Computed values

DFT (PBEsol) run on Ca-Nb co-doped m-HfO2 (P21/c), 3.12 cat% Ca and 6.25 cat% Nb, zero pressure, one Hf29Nb2CaO64 SQS (remark: not checked against measurements) finished: energy relative to the polar Pca21 phase = -57.1 meV per formula unit
ωB97M-V/SMD//B3LYP-D4 run on the aqueous cleavage of the Si-Si bond of SiH(OSiH3)2-SiH3 (a cluster model of silicon's native oxide) by NH2O⁻, 3 further explicit waters, etchant at 1 mol/L, associative path (remark: this method missed its lab check) finished: electronic energy of the reactant complex relative to the separated reactants = -45.7 kJ/mol, electronic energy of the first transition state relative to the separated reactants (Si-O forms and H transfer) = -35.1 kJ/mol, electronic energy of the first intermediate relative to the separated reactants (adduct) = -96.6 kJ/mol, electronic energy of the second transition state relative to the separated reactants (Si-Si breaks) = -70.5 kJ/mol, electronic energy of the second intermediate relative to the separated reactants (with the bond broken and a new group on the center) = -75.6 kJ/mol, electronic energy of the third transition state relative to the separated reactants (H transfer) = -40.2 kJ/mol
one-shot HSE06 on r2SCAN+rVV10 orbitals and geometries run on a free-standing (001) film of 6 cation layers cut from polar orthorhombic (Pca21) Hf0.5Zr0.5O2, polar axis c, Hf and Zr in alternate planes, 1×2 cell, with 2 × (OH⁻ added on the positive face and H⁺ added on the negative face), doped with 1 Ta for Hf and 1 N for O per 53 Å² cell, dopants in the outermost cation layer at the polarization's positive face (remark: the same calculation in r2SCAN+rVV10 missed its lab check; includes a lasting rearrangement of the host) finished: segregation energy from the film's middle (negative if favorable) = -1.388 eV per Ta
PBEsol on HSE06 geometries run on cubic Y2O3 (Ia-3, no. 206), Zn substitutional on Y (Zn_{Y}), charge 0, spin 1/2, on the Y site with 6 O at a mean 2.28 Å, about C1 symmetry, nucleus: O with 1 Zn at 2.21 Å and 3 Y at 2.29 to 2.33 Å, 2.95 Å from the atom with the most spin (remark: a lower, rearranged state exists) finished: isotropic ¹⁷O hyperfine coupling a = -3.08 MHz, axial ¹⁷O hyperfine coupling b (A∥ = a + 2b) = -11.2 MHz, quadrupole coupling eQVzz/h of ¹⁷O = -2.79 MHz, net spin on the atom (in its Voronoi cell) = 0.074 electrons
HSE06 hybrid DFT run on ferroelectric orthorhombic HfO2, Ta substitutional on Hf (Ta_{Hf}), charge 0, spin 1/2, about C1 symmetry, nucleus: O with 3 Hf at 2.03 to 2.14 Å, 3.47 Å from the atom with the most spin (remark: the electron may be partly the host's own) finished: isotropic ¹⁷O hyperfine coupling a = -6.04 MHz, axial ¹⁷O hyperfine coupling b (A∥ = a + 2b) = -0.95 MHz, quadrupole coupling eQVzz/h of ¹⁷O = 1.83 MHz, field-gradient asymmetry η = 0.54, net spin on the atom (in its Voronoi cell) = 0.010 electrons, net s spin on the atom (in its PAW sphere) = 0.001 electrons
r2SCAN meta-GGA run on Ta2AlC (P63/mmc), interstitial Ge (remark: not checked against measurements) finished: solution energy (against bulk Ge) = 2.53 eV
rev-vdW-DF2 run on Co_3/SiO2(101) (α-cristobalite, 4.9 Si-H nm⁻²), most stable cluster geometry obtained, surface reaction not included (remark: the same calculation in r2SCAN+rVV10 missed its lab check; rests on an intact structure that is metastable against reacting with the surface; a cluster reacted with the surface in this method; the flat form may be barely stable, or a saddle; the heaped form may be barely stable, or a saddle) finished: binding energy per atom against isolated adatoms (positive if bound) = 2.13 eV, energy to detach one atom as an isolated adatom = 3.30 eV, energy per atom relative to the bulk metal = 2.84 eV, binding energy per atom against free atoms (positive if bound) = 2.33 eV
rev-vdW-DF2 run on reaction Mo(CH2CHCH2)Cp(CO)2* → Mo(cyclo[CCHCHCHCH])(CH2CHCH2)(CO)2* + H* on Mo(321) precovered with 1.8 CH2CHCH2 per nm², supercell area of 1.67 nm² (remark: the layer rearranges into a higher form than its reference, and a lower one may exist; the search may have missed a lower arrangement of the layer) finished: C-H distance in the transition state (breaking bond) = 1.51 Å, magnitude of the transition state's imaginary frequency (rigid slab) = 1191 cm-1, net Bader charge on the adsorbate in the transition state = -3.52 e, zero-point correction to the forward barrier = -0.18 eV
r2SCAN meta-GGA run on cuprite Cu2O, complex formed by a Cl substitutional on O and the H interstitial (Cl_{O}–H_{i}), charge -2, C1 symmetry, atom: the defect's H, with 4 Cu as neighbours (remark: the structure may be metastable in r2SCAN) finished: on-site force constant (stiffest axis, with all other atoms held) = 9.56 eV/Å², on-site force constant (middle axis, with all other atoms held) = 4.86 eV/Å², on-site force constant (softest axis, with all other atoms held) = 3.07 eV/Å², harmonic zero-point energy with H less that with D = 66 meV
PBEsol ΔSCF on HSE06 geometries run on Si3N4 on the polar faces of GaN, N atom (bonded to 1 N at 1.61 Å and 2 Si at 1.69 to 1.78 Å; 0.0 Å from the defect's centre; 3.6 Å into the amorphous Si3N4 from the interface at the Ga face (0001) of GaN) at an N dangling bond (backed by two Si) (charge +1; 3.6 Å into the amorphous Si3N4 from the interface at the Ga face (0001) of GaN) in a stack (remark: atoms' shifts narrowly missed their lab check; one small model of the interface) finished: core-level N 1s binding-energy shift (relative to the same atom without the defect) = 1.09 eV, initial-state part of the N 1s shift (relative to the same atom without the defect) = 1.96 eV, final-state (screening) part of the N 1s shift (relative to the same atom without the defect) = -0.87 eV
r2SCAN + one-dimensional multiphonon theory with HSE06 coupling run on anatase TiO2 (I41/amd, no. 141), N substitutional on O (N_{O}), N↑ − N↓ equivalent to 1 μB at q = 0 and 0 μB at q = -1 (remark: one charge is never the lowest (negative U); the host also self-traps holes; from an extrapolated curve; other routes probably dominate; such values missed their lab check badly, and real capture can be far faster) finished: direct multiphonon capture cross-section at 300 K (hole capture at charge -1) = 2.1e-14 cm²
DFT (PBEsol) run on Ta4 cluster adsorbed on clean RuAl(110), most favorable stacked or standing-up configuration finished: shortest Ta-Ta distance within the cluster = 2.57 Å, shortest distance to a surface Ru atom = 2.48 Å, net Bader charge on the cluster = 0.71 e, net Hirshfeld spin moment on the cluster = 0.0 μB, adhesion energy against the free cluster frozen in this shape (positive if bound) = 12.42 eV
DD-PBE0 on HSE06 geometries run on monoclinic ZrO2 (P21/c, no. 14), complex formed by a C substitutional on O and a Ta substitutional on Zr (C_{O}–Ta_{Zr}), charge 0, spin 1/2, on the O site with 4 Zr at a mean 2.21 Å, about C1 symmetry, nucleus: Zr with 6 O at 2.04 to 2.29 Å and 1 C at 2.35 Å, 2.35 Å from the atom with the most spin (remark: hardly checked against measurements for such a metal; this charge is never the stable one; the isotropic part lacks core polarization) finished: axial ⁹¹Zr hyperfine coupling b (A∥ = a + 2b) = -14.5 MHz
HSE06 hybrid DFT run on 4H-SiC (P63mc), Si on C's site next to interstitial F, on the quasi-cubic site of C, net spin 1 μB at charge +2 and 0 μB at charge +1, in a metastable form at charge +1 (remark: one charge is never the lowest (negative U); such energies were too low in their lab check) finished: vertical emission energy if radiative (electron capture at charge +2) = 2.04 eV, vertical photoionization energy (hole release from charge +2) = 1.10 eV
rev-vdW-DF2//r2SCAN+rVV10 run on Br/InP(110) with 2.7 Br atoms nm⁻² adsorbed on the originally clean surface, removal of one surface atom as InBr3(g), 1.47 nm² supercell (remark: not checked against measurements; a rebuilt layer, which a real surface needn't reach; an upper bound) finished: removal energy (at the easiest site found, with any ligands taken from the surface) = 4.58 eV
r2SCAN+rVV10//rev-vdW-DF2 run on Mo(CO)6 adsorbed on the silicon-terminated (112) face of tetragonal MoSi2 already covered with 4.8 hydrogen atoms per square nanometer, supercell area of 1.65 nm² (remark: the same calculation in rev-vdW-DF2 missed its lab check on clean surfaces) finished: adsorption energy (negative if bound) = -0.52 eV
r2SCAN meta-GGA run on ordered Hf0.5Zr0.5O2 (Pc, no. 7), Ge substitutional on Hf (Ge_{Hf}), N↑ − N↓ equivalent to 0 μB at q = 0 and 1 μB at q = -1 (remark: one charge is never the lowest (negative U); from an extrapolated curve; such values missed their lab check) finished: relaxation energy (charge -1, from the geometry of charge 0) = 1.72 eV
r2SCAN ΔSCF run on In-Zn-O in the amorphous phase (In:Zn at. ratio 1:1), In atom (neighbours O at 2.10, 2.15, 2.18, 2.24 and 2.62 Å; H at 1.82 Å; nearest metal In at 3.26 Å; 1.82 Å from the defect) at an O vacancy holding one H (charge -1; as H on metal; the missing O was bonded to 1 In and 3 Zn; nearest metals Zn at 2.2 Å, Zn at 2.2 Å, Zn at 2.2 Å, In at 2.3 Å and Zn at 2.7 Å) (remark: not checked against measurements; a learned potential made the glass; it may ionize in a larger cell; metals trap two of the electrons, and in HSE06 such forms are almost never as stable as charge +1; without the cell's charged background, about 0.2 eV higher per unit of positive charge) finished: core-level In 3d binding-energy shift (relative to its element's mean in the defect-free film) = -0.04 eV
ωB97M-V//ωB97X-D3(BJ) run on the gas-phase ligand exchange NiCl2 + SiH(CH3)3 → NiHCl + SiCl(CH3)3 (remark: not checked against measurements) finished: activation enthalpy at 298 K (from separated reactants, triplet path) = 30.9 kJ/mol
harmonic transition-state theory on RPBE//rev-vdW-DF2 run on reaction CuI* + Al* → AlI* + Cu* on Al-terminated θ-CuAl2(001) precovered with 15.7 Al per nm², supercell area of 1.46 nm² (remark: the surface itself rearranges; it may split as it lands; the barrier may be too low, as DFT didn't follow the whole path; DFT didn't follow the whole path) finished: log10 of the forward rate constant in s⁻¹ (200 °C, per site at unit coverages) = 7.1, log10 of the forward rate constant in s⁻¹ (300 °C, per site at unit coverages) = 8.1, log10 of the forward rate constant in s⁻¹ (400 °C, per site at unit coverages) = 8.7
harmonic transition-state theory on RPBE//rev-vdW-DF2 run on reaction Ru(C2H5)Cp(CO)2* → Ru(C2H5)Cp(CO)* + CO* on Ru(10-15) precovered with 11.8 H per nm², supercell area of 1.69 nm² (remark: the saddle has no imaginary mode on a rigid slab; may be too fast, as any rise to the separated fragments isn't counted; the reactant is unbound in this method, so this means little) finished: log10 of the forward rate constant in s⁻¹ (200 °C) = 10.4, log10 of the forward rate constant in s⁻¹ (300 °C) = 10.8, log10 of the forward rate constant in s⁻¹ (400 °C) = 11.1
HSE06 hybrid DFT run on β-Si3N4, complex formed by the O interstitial and the O interstitial (O_{i}–O_{i}), net magnetization 0 μB (q = 0), 1 μB (q = -1), metastable geometry for q = 0 (remark: such energies were too low in their lab check) finished: vertical emission energy if radiative (electron capture at charge 0) = 3.00 eV, vertical photoionization energy (electron release from charge -1) = 5.35 eV, vertical emission energy if radiative (hole capture at charge -1) = 0.42 eV, vertical photoionization energy (hole release from charge 0) = 2.76 eV
r2SCAN meta-GGA run on 2D NbOClBr (NbOI2 prototype), Cl top / Br bottom, antipolar form, alternate rows of cells reversed, at the polar phase's lattice (remark: not checked against measurements) finished: energy relative to the polar form = 0.6 meV per 8-atom cell
DLPNO-CCSD(T)/CBS//B3LYP-D4 plus ωB97M-V/SMD solvation run on breaking of the Ge-O bond of GeH3-OH by the OH⁻ anion in aqueous medium, 3 additional explicit water molecules, 1 M etchant, associative mechanism (remark: this method missed its lab check) finished: Gibbs energy barrier at 25 °C (largest rise from the reactants or any minimum reached first) = 47.7 kJ/mol, log10 of the Eyring rate per bond in s⁻¹ (25 °C, 1 mol/L of etchant) = 4.4